First-principles data

At the harmonic transition-state theory on r2SCAN+rVV10//rev-vdW-DF2 level, the reaction Ni(CH2CHCH2)(Cp)* → Ni(CH2CHCH)(Cp)* + H* on Al/Ni-terminated NiAl(110) (remark: the same calculation in rev-vdW-DF2 missed its lab check on barriers) shows a base-10 logarithm of the forward reaction rate constant in s⁻¹ at 200 °C of 4.4, a base-10 logarithm of the forward reaction rate constant in s⁻¹ at 300 °C of 5.7, a base-10 logarithm of the forward reaction rate constant in s⁻¹ at 400 °C of 6.7, a log10 of the reverse rate coefficient in s⁻¹ per surface site at 300 °C, for unit coverages of the reacting species of -4.8 and a log10 of the probability of reaction per surface impingement from the gas at 300 °C of -5.5. According to HSE06//r2SCAN+rVV10, the initially clean α-Al2O3(0001) surface after adsorption of 0.7 HCl molecules per nm² (A = 1.37 nm² per surface cell) has a valence band maximum of the slab relative to vacuum of -7.85 eV and a LUMO level of the slab relative to vacuum of -1.81 eV. According to PBE0-D3(BJ)//ωB97X-D3(BJ), gaseous Fe(CO)3(NH3)⁺ (quartet, cation of: amminetricarbonyliron) (remark: a ground state's spin is unsure) has an E_elec(S = 1/2) − E_elec(S = 3/2) of 0.11 eV. At the r²SCAN level, an interstitial N2 molecule in amorphous In-Ga-Zn oxide (In:Ga:Zn = 4:2:3) (EF = E_CBM, with respect to N2(g), site bordering a void, geometry at charge 0: N2 molecule, both N atoms without metal bonds) (remark: a learned potential made the glass; not checked against measurements; without dispersion; one site in one model) shows a formation energy in charge state 0 of 0.87 eV. At the transition-state theory on r2SCAN+rVV10 level, the reaction NH2* + H2O2 → OOH* + NH3 (surface group's replacement) on amorphous Si2N2O with 1.7 NH2, 3.4 OH and 3.4 NH per nm² (lateral cell area of 1.18 nm²) (remark: not checked against measurements; its edge-sharing tetrahedra may be unusually reactive; one patch of a glass that a learned potential made) shows a log10 of the rate constant in s⁻¹ from the adsorbed state at 300 °C of 5.1 and a log10 of the rate constant in s⁻¹ from the adsorbed state at 400 °C of 6.0. At the rev-vdW-DF2 level, the band of the bend of SiH bonded to three Si (8 modes per cell) on (NH2 + H)/Si(100)-(2×1) with one pair on every dimer and all pairs oriented alike along the row (A_cell = 1.2 nm²) shows a harmonic vibrational frequency (intensity-weighted average) of 588 cm⁻¹. At the ωB97M-V//ωB97X-D3(BJ) level, the gas-phase dissociation Si(vinyl)Cl2⁻ → SiCl2⁻ + C2H3 (remark: not checked against measurements) shows a ΔE of dissociation at 0 K of 3.56 eV. According to ωB97X-D3(BJ), gaseous AlI2 (name: aluminium diiodide) has a harmonic vibrational frequency of mode 1 of 3 (ascending order) of 71 cm⁻¹, a harmonic vibrational frequency of mode 2 of 3 (ascending order) of 305 cm⁻¹ and a harmonic vibrational frequency of mode 3 of 3 (ascending order) of 424 cm⁻¹.